DFT results

V4CrMo5 (Amm2)
functional: r2SCAN
mean interatomic distance between molybdenum and its 8 nearest neighbouring atoms: 2.640 Å